[HSE06 configuration-coordinate curves, with band edges from PBE+U shifted to HSE06] Ca incorporated in a 8-nanometer Al1Ga18In17N36 film: energy barrier for electron capture = 0.276 eV
[HSE06 configuration-coordinate curves, with band edges from PBE+U shifted to HSE06] Ba in 10 nm of Al9Ga12In15N36: energy barrier for electron capture = 0.134 eV
[VASP (PBE+U)] Ga20In16N36 (30 nm thick) with Li-O defects: energy barrier for electron capture = 0.139 eV, log₁₀ of the Shockley-Read-Hall (SRH) carrier lifetime = -7.78 s